DFT results

At the DFT-HSE06 level, olivine-type Ca2GeO4 (metal: Mg, role: anode) shows an average potential for magnesium uptake down to 0.05 V of 0.76 V, a specific capacity for magnesium down to 0.05 V of 989 mAh/g and a ΔV/V (Mg half-cell, discharged to 0.05 V) of 51 %.

According to DFT-r2SCAN, InAg14Li [I4/mmm, No. 139] has an enthalpy of formation of 0.0 eV atom⁻¹.

According to r2SCAN+rVV10, InBa2SbSe5 [Cmc2_1, No. 36] has a crystal density of 5.59 g/cc, an energy above the lowest-energy combination of other phases of -11 meV atom⁻¹ and a cohesive energy (E_coh) of 4.00 eV atom⁻¹. Experimentally, InBa2SbSe5 (orthorhombic) has a density of 5.65 g/cm³ (153 K, calculated from X-ray cell).

According to DFT-r2SCAN, the (111) surface plane of Ba3SeO6 [C2/m, No. 12] (remark: about 1.6 eV less on a face of like energy) has a semilocal ionisation potential IP = E_vac − EV of 5.39 eV and a semilocal EA of 1.94 eV.

At the r2SCAN+rVV10 level, the (111) surface plane of B2 SrTe shows a specific surface energy of 0.5 J/m2.

At the DFT-r2SCAN level, the (114) surface plane of Hg2GeTe4 [I-4, No. 82] shows a specific surface energy of 0.3 J/m2.

According to DFT-r2SCAN, ZnMg2SeS2 [Cmc2_1, No. 36] has a shallow-donor binding energy in the hydrogenic effective-mass approximation of 69.3 meV, a donor Bohr radius of 14.4 Å and a total (electronic + ionic) dielectric constant ε0 for screening of a point charge of 7.2.

According to r2SCAN+rVV10, In2MgY3 [Cmmm, No. 65] has an enthalpy of formation of -0.5 eV atom⁻¹.

According to r2SCANh, In2K3Te4 [P1, No. 1] has an enthalpy of formation of -0.9 eV atom⁻¹.

According to DFT-r2SCAN, Al5Mn2Sc [I4/mmm, No. 139] has an enthalpy of formation of -0.4 eV atom⁻¹.

At the r2SCAN+U level, FeNi15Si8O32 [C2/m, No. 12] shows a site magnetic moment (max.) of 3.47 Bohr magnetons, a magnetisation μ0M of 0.04 T and an energy gain of the FM state over the most stable alternative spin configuration of -2 meV per magnetic atom.

According to DFT-r2SCAN, MgLaSb2 [P4/nmm, No. 129] (remark: another defect is cheaper) has a lowest antisite pair formation energy of 1.41 eV.

According to DFT-HSE06, CaGeB2O6 [R-3, No. 148] has a volume per atom of 10 Å³/atom.

According to DFT-HSE06, chalcopyrite-type SnZnSb2 has an enthalpy of formation of -0.1 eV atom⁻¹.

According to DFT-HSE06, Ag2HgGeTe3S [Cm] has a Nv*K* for holes (HSE06) of 1.2, a HSE06 hole effective mass along the lightest direction of 0.20 m0, a largest eigenvalue of the HSE06 hole effective mass tensor of 0.99 m0, a minimum same-k energy spacing between the topmost valence band and the next near the valence band maximum in HSE06 of 0.13 eV, an assured HSE06 complexity factor for holes of 1.2 and an assured hole density-of-states effective mass (HSE06) of 0.34 m0.

At the DFT-HSE06 level, LiNdSe2O8 [P-1, No. 2] (remark: 4f levels left out) shows a calculated energy band gap of 5.8 eV.